Q: What does transition-state theory on r2SCAN+rVV10 give for the reaction N-H* + SiH3Cl → N-SiH2Cl* + H2 on a-Si3N4 surface bearing 4.3 NH2 groups and 4.3 NH groups per nm² (supercell area 1.16 nm², p_gas = 10 Pa) (remark: this method missed its lab check on sticking probabilities; its edge-sharing tetrahedra may be unusually reactive; one patch of a glass that a learned potential made; other bonds change too; the slab has a lower form; with estimated vibrations)?
A: The lg(r_net / s⁻¹) per site, competing pathways excluded, T = 150 °C is -8.0, the lg(r_net / s⁻¹) per site, competing pathways excluded, T = 250 °C is -6.4, the lg(r_net / s⁻¹) per site, competing pathways excluded, T = 350 °C is -5.4 and the lg(r_net / s⁻¹) per site, competing pathways excluded, T = 450 °C is -4.6.